Task: estimate the r2SCAN+SOC result for Sr2YLuAg2Se6 [Cm] (remark: doubtful: it includes the strain energy of another functional's geometry).
Answer: SrYAgSe<sub>3</sub>–SrLuAgSe<sub>3</sub> mixing energy (C2/m endmembers as reference) 0.065 meV atom⁻¹